First-principles data

Formula & Symmetry & System & Method & Remark & Result \\
\hline
ordered Mg0.75Zn0.25S & P-43m & interstitial hydrogen (H_i) & DFT-HSE06 & - & (+/-) thermodynamic transition level above the valence band edge 2.52 eV; (+/-) thermodynamic transition level below the conduction band edge 1.58 eV \\
Au1 Ca1 Se3 Y1 & P21/m & yttrium-site vacancy (VY), in the growth limit that most favours this defect & r2SCAN with HSE06 band edges & further charges may be stable & charge-state -2 formation energy (EF at the VB maximum) 1.86 eV; charge-state -3 formation energy (EF at the VB maximum) 2.27 eV \\
Bi5 Fe2 O12 & C2/m & neutral iron-site vacancy (VFe), at the Fe-rich extreme & r2SCAN+U & Another defect let the crystal relax to a form that is 2 meV per atom lower, so the crystal is unstable at 0 K & total moment difference (final − initial) 4 μB \\
Mg3 Nb2 O8 & Cmce & (010) slab, outermost layer a half layer of MgO2, subsurface 2 O, from the bulk band edges & DFT-HSE06 & - & VBM depth below vacuum 8.50 eV \\
B6 Pu1 & Pm-3m & (100) slab, outermost layer a half layer of Pu, subsurface B & DFT-r2SCAN & - & vertical relaxation of surface plutonium (negative towards the centre of the slab) -0.42 Å \\
Cu2 Mg1 Se4 Si1 & Pmn21 & phosphorus-for-silicon substitution (PSi) & r2SCAN with HSE06 band edges & - & 300 K emission peak width (FWHM) for capture of a VBM hole by the 0 charge state 0.27 eV \\
FeN & F-43m & (331) surface, ending in half a plane of N over half a plane of Fe and N, from the bulk band edges & DFT-r2SCAN & - & VBM depth below vacuum 5.06 eV \\
CrSi2-type NbGe2 & - & dilute carbon-for-germanium substitution (CGe) & DFT-r2SCAN & with a chemical potential of -0.07 eV for the replaced atom & E_sol relative to the pure solute element 3.35 eV \\